First-principles data

compound; theory; remark; log10 k_fwd (s⁻¹) at 200 °C; log10 k_fwd (s⁻¹) at 300 °C; log10 k_fwd (s⁻¹) at 400 °C; log₁₀(k_−1/s⁻¹), reverse step, per site with θ = 1 for each reacting adsorbate, T = 300 °C
the reaction PFO* → PF* + O* on Rh(211); harmonic transition-state theory on optB88-vdW//rev-vdW-DF2; "the same calculation in rev-vdW-DF2 missed its lab check on barriers; the barrier may be too low, as DFT didn't follow the whole path"; 3.8; 5.3; 6.3; 2.2
elementary step MoOF* + * → MoO* + F* on Mo(111); harmonic transition-state theory on r2SCAN+rVV10//rev-vdW-DF2; the same calculation in rev-vdW-DF2 missed its lab check on barriers; 7.4; 8.4; 9.1; 11.2
elementary step CH3CNCH3* + * → CH3NCCH2* + H* on Ru(10-11); harmonic transition-state theory on optB88-vdW//rev-vdW-DF2; the same calculation in rev-vdW-DF2 missed its lab check on barriers; 8.6; 9.3; 9.9; 6.9